amorphous phase of InGaZnO4 (3 K/ps quench), Ga atom (bonded to 4 O at 1.81 to 1.84 Å), defect-free, quenched sample 7 / r²SCAN with semicore states (remark: such values missed their lab check; a learned potential made the glass) / ⁷¹Ga quadrupole coupling constant (C_Q) -6.2 MHz